Calculated properties

DFT-r2SCAN run on Hf2TiNi2 (Immm) finished: worst-axis resistivity scaling figure of merit ρ_0 × λ = 20.9 ×10⁻¹⁶ Ω m²
r2SCAN+rVV10 run on KAgCmTe3 (Cmcm) finished: Ag 4d partial density of states at the Fermi level per eV per Ag atom = 0.26, N_6d(E_F) of curium in states/(eV·Cm atom) = 0.16, N_5f(E_F) of curium in states/(eV·Cm atom) = 0.15, Te 5s partial density of states at the Fermi level per eV per Te atom = 0.006, Te 5p partial density of states at the Fermi level per eV per Te atom = 0.92
r2SCAN+rVV10 run on C4H4N6O5 (P2_1/c) finished: average atomic basin volume of carbon from Bader analysis = 6.4 Å3, average atomic basin volume of hydrogen from Bader analysis = 2.4 Å3, average atomic basin volume of oxygen from Bader analysis = 15.1 Å3, average atomic basin volume of nitrogen from Bader analysis = 11.1 Å3
DFT-r2SCAN run on YRh2Sn (Fm-3m) finished: minimum rhodium–tin bond distance d_min = 2.86 angstrom, minimum yttrium–rhodium bond distance d_min = 2.86 angstrom
r2SCAN+U run on ZnNiTe3O8 (C2) finished: calculated smallest direct band-gap energy E_g,dir = 3.61 eV, calculated band gap with SOC = 3.59 eV
DFT-r2SCAN run on NiC4N6 (P4_2/mnm) finished: nickel electric field gradient (V_zz) = 4.22 ×10²¹ V/m², asymmetry parameter of the electric field gradient at Ni = 0.06, Ni NQCC (absolute value) = 16.5 MHz, position of the highest-frequency peak in the nickel NQR spectrum = 8.27 MHz, carbon electric field gradient (V_zz) = -2.41 ×10²¹ V/m², asymmetry parameter of the electric field gradient at C = 0.08
DFT-r2SCAN run on Mg14GaAl (Amm2) finished: hyperbolic bandwidth = 0.00 eV, mean imaginary part of the interband dielectric function from 800 to 2500 nm = 87
DFT-r2SCAN run on Sc2Ru3Al (Cmmm) finished: minimum ruthenium–aluminum bond distance d_min = 2.65 angstrom, minimum scandium–ruthenium bond distance d_min = 2.68 angstrom
DFT-r2SCAN run on Sr2IO6 (P4/mnc) finished: D(E_F) with spin-orbit interaction = 0.12 per eV per atom
DFT-r2SCAN run on monoclinic Sr2ZnWO6 finished: average QTAIM charge of Sr = 1.64 e, average QTAIM charge of Zn = 1.41 e, average QTAIM charge of W = 3.11 e, average QTAIM charge of O = -1.30 e
DFT-r2SCAN run on EuAg2SiS4 (I222) finished: heat of formation = -1.00 eV atom⁻¹
DFT-r2SCAN run on Y2IrGe2 (P4/mbm) finished: optical absorption per unit volume of a small spherical particle in water between 400 and 700 nm = 12 μm²/μm³, optical absorption per unit volume of a small spherical particle in water between 700 and 1350 nm = 6.1 μm²/μm³